Crystal & Space group & System & Theory & E_form [eV atom⁻¹] \\
\hline
IrSiSb & Pmn21 & - & r2SCAN meta-GGA & -0.37 \\
trigonal TiCo2Sn2 intermetallic & P-3m1 & - & r2SCAN meta-GGA & -0.14 \\
Fe6NiRh & P4/mmm & - & r2SCAN meta-GGA & -0.09 \\
orthorhombic Ba2Cu2PdO5 (barium copper palladium oxide) & Cmmm & - & r2SCAN meta-GGA & -1.60 \\
tetragonal NaBa2CmTe4 & I4/mmm & - & r2SCAN meta-GGA & -1.73 \\
hexagonal KNaO (potassium sodium oxide) & P-62m & - & r2SCAN meta-GGA & -1.20 \\
tetragonal YFeSi (yttrium iron silicide) & P4/nmm & non-spin-polarized & r2SCAN meta-GGA & -0.49 \\
SrLaMo2O6 & Imm2 & - & r2SCAN meta-GGA & -2.70 \\
Al2(BO3)F3 & R32 & - & HSE06 hybrid DFT & -2.94 \\
monoclinic Al4GeO8 & C2/m & - & HSE06 hybrid DFT & -2.82 \\
monoclinic Sr2H2S3O12 & C2/c & - & r2SCAN+rVV10 & -2.00 \\
rhombohedral Zr2Re3Co intermetallic & R-3m & - & r2SCAN meta-GGA & -0.36 \\